Simulation summary

compound & space group & case & method & remark & result \\
\hline
ThNi$_2$ & Fd$\bar{3}$m, #227 & - & AM05 & - & mean density of states in a window of roughly ±0.2 eV centred on E$_F$ 0.966 states/eV per atom; Voigt–Reuss–Hill shear modulus 48.55 GPa; E$_{VRH}$ 131.0 GPa; C$_{11}$ 195.3 GPa; C$_{12}$ 119.1 GPa; C$_{44}$ 57.07 GPa \\
KIr4O8 & I4/m & -1% uniaxial strain along [001] & MACE-MPA-0 (machine-learned potential) & - & strain energy per atom 0.764 meV/atom; uniaxial stress (+ tensile, − compressive) -1.877 GPa \\
ScLaO3 & R32 & - & SevenNet-l3i5 (machine-learned potential) & - & bulk modulus K 129 GPa \\
chalcopyrite CuGaTe2 & I-42d & +1.6% biaxial strain in the (001) plane & PET-OMAD-S (machine-learned potential) & - & strain energy per atom 2.586 meV/atom; mean in-plane normal stress in the tension-positive convention 0.957 GPa \\
Sb$_2$S$_2$Te & I4$_1$md, #109 & - & DFT (PBEsol) & - & formation energy per atom -0.05 eV/atom \\
rutile (TiO$_2$) & - & -2% uniaxial strain parallel to [001] & DFT (PBE) & - & mean strain normal to the load axis 0.684 % \\
Ge$_4$Si$_3$C & P3m1, #156 & - & DFT (r2SCAN) & - & mean density of states in a window of roughly ±0.2 eV centred on E$_F$ 0.056 states/eV per atom \\
MgSc & Pm$\bar{3}$m, #221 & constrained to the MgEr lattice & DFT (r2SCAN) & - & mean density of states in a window of roughly ±0.2 eV centred on E$_F$ 1.144 states/eV per atom; mean Fermi velocity ⟨v$_F$⟩ 3.621 10⁵ m/s \\
PtCu & P4mm & - & DFT-LDA & - & atomic volume 13.0 Å3/atom \\
LuNi6Zn6 & P6/mmm & - & DFT (PBE) & - & maximum site-projected spin moment 0.000 Bohr magnetons \\
SnSiS4 & I-4 & - & GLLB-SC & - & electron effective mass m* 0.50 m0 \\
beta-Ge$_3$N$_4$ & - & under biaxial strain of +3% in the (0001) plane & PET-OMAD-S (machine-learned potential) & - & atomic volume 13.0 Å3/atom \\
HfZrTi$_2$N$_4$ & Cmme, #67 & - & MACE-MPA-0 (machine-learned potential) & - & formation energy per atom -1.75 eV/atom \\
RbO$_3$Br & R3m, #160 & constrained to the CsO$_3$Br lattice & DFT (PBEsol) & - & electron effective mass m* 0.88 m0 \\
Ca$_2$BiTaO$_6$ & I4/m, #87 & - & DFT (PBE) & - & electron effective mass m* 0.68 m0 \\
Hg$_2$AsF & P$\bar{6}$m2, #187 & under biaxial strain of +1.5% in the (0001) plane & DFT (PBE) & doubtful & strain energy per atom 3.088 meV/atom \\
ZrTiTe$_4$ & - & two-dimensional structure, -3% in-plane biaxial strain & DFT (PBEsol) & - & strain energy per atom 15.10 meV/atom; mean in-plane 2D stress (positive = tensile) -1.791 N/m \\
Pb$_3$S$_2$Se & I4/mmm, #139 & - & PBE0@PBE & - & calculated min. direct gap 1.145 eV \\
GeSi$_3$ & P2/m, #10 & under biaxial strain of -0.8% in the (100) plane & DFT (r2SCAN) & - & atomic volume 20.5 Å3/atom \\
TaSbO$_5$ & Amm2, #38 & - & DFT-LDA & - & mean electronic dielectric constant ε$_∞$ 4.732; static refractive index n(0) averaged over directions 2.175 \\
TiN & - & under biaxial strain of +2.4% in the (111) plane & SCAN & - & mean density of states in a window of roughly ±0.2 eV centred on E$_F$ 0.414 states/eV per atom; mean Fermi velocity ⟨v$_F$⟩ 7.123 10⁵ m/s \\
CaNi2P2 & I4/mmm & +1.2% uniaxial strain along [001] & DFT (PBEsol) & - & mean strain normal to the load axis -0.339 % \\
Ta$_2$Ru$_3$Co$_3$ & Pmmm, #47 & - & DFT (PBE) & - & formation energy per atom -0.20 eV/atom \\
NaCl-type ZrB & - & constrained to the ZrC lattice & DFT (PBE) & - & ⟨d$_{NN}$⟩ 2.355 Å; average nearest-neighbor distance at the 6-coordinate B site 2.355 Å \\
HgMnTe$_2$ & P$\bar{4}$m2, #115 & - & DFT-LDA & - & magnetic moment 0.00 μB/atom \\
Ba$_4$HfZrTi$_2$O$_{12}$ & Amm2, #38 & under biaxial strain of -1% in the (100) plane & DFT (PBE) & - & strain energy per atom 2.381 meV/atom; mean in-plane normal stress in the tension-positive convention -2.745 GPa \\
Mg$_3$CdSnSiO$_8$ & R3m, #160 & - & r2SCAN+D3(BJ)-ATM & - & electron effective mass m* 0.33 m0 \\
cubic perovskite BaRuO$_3$ & - & - & HSEsol & - & maximum site-projected spin moment 1.501 Bohr magnetons \\
In3AlGa2N6 & P31m & - & PET-OMat-S (machine-learned potential) & - & atomic volume 13.7 Å3/atom \\
Li$_2$InSb & P4/mmm, #123 & (001)-plane biaxial strain: +2.4%, cell clamped out of plane & revPBE & doubtful & mean density of states in a window of roughly ±0.2 eV centred on E$_F$ 0.303 states/eV per atom; mean Fermi velocity ⟨v$_F$⟩ 9.525 10⁵ m/s \\
rutile-type CaBr$_2$ & - & +2% uniaxial strain parallel to [110] & MACE-MPA-0 (machine-learned potential) & - & strain energy per atom 1.647 meV/atom; uniaxial stress (+ tensile, − compressive) 0.752 GPa \\
CdHgS$_2$ & P3m1, #156 & P3m1 ordering, 17% unlike pairs & TPSS & doubtful: it includes the strain energy of another functional's geometry & ΔE relative to the P3m1 ordered structure (33% unlike pairs) -0.754 meV/atom \\